Calculated properties

Cl–Ni pair (neutral atoms, isolated), lowest electronic state found | scalar-relativistic r2SCAN | energy difference ΔE between the second-lowest and lowest electronic configurations found at a separation of 1.4 Å: 0.92 eV | energy difference ΔE between the second-lowest and lowest electronic configurations found at a separation of 1.5 Å: 0.57 eV | energy difference ΔE between the second-lowest and lowest electronic configurations found at a separation of 1.6 Å: 0.32 eV | energy difference ΔE between the second-lowest and lowest electronic configurations found at a separation of 1.8 Å: 0.06 eV
an isolated pair of neutral B and Hf atoms, lowest electronic state found | scalar-relativistic r2SCAN | energy difference ΔE between the second-lowest and lowest electronic configurations found at a separation of 0.15 Å: 0.95 eV | energy difference ΔE between the second-lowest and lowest electronic configurations found at a separation of 0.2 Å: 0.92 eV | energy difference ΔE between the second-lowest and lowest electronic configurations found at a separation of 0.25 Å: 0.63 eV | energy difference ΔE between the second-lowest and lowest electronic configurations found at a separation of 0.3 Å: 0.06 eV | energy difference ΔE between the second-lowest and lowest electronic configurations found at a separation of 0.35 Å: 0.96 eV | energy difference ΔE between the second-lowest and lowest electronic configurations found at a separation of 0.7 Å: 0.65 eV
an isolated pair of neutral Li and Mn atoms, lowest electronic state found | scalar-relativistic r2SCAN | energy difference ΔE between the second-lowest and lowest electronic configurations found at a separation of 2 Å: 0.42 eV | energy difference ΔE between the second-lowest and lowest electronic configurations found at a separation of 2.2 Å: 0.31 eV | energy difference ΔE between the second-lowest and lowest electronic configurations found at a separation of 2.4 Å: 0.10 eV
an isolated pair of neutral Li and Ca atoms, lowest electronic state found | scalar-relativistic r2SCAN | energy difference ΔE between the second-lowest and lowest electronic configurations found at a separation of 1 Å: 0.03 eV | energy difference ΔE between the second-lowest and lowest electronic configurations found at a separation of 1.1 Å: 0.04 eV | energy difference ΔE between the second-lowest and lowest electronic configurations found at a separation of 1.2 Å: 0.10 eV | energy difference ΔE between the second-lowest and lowest electronic configurations found at a separation of 1.3 Å: 0.13 eV | energy difference ΔE between the second-lowest and lowest electronic configurations found at a separation of 1.4 Å: 0.13 eV | energy difference ΔE between the second-lowest and lowest electronic configurations found at a separation of 1.5 Å: 0.11 eV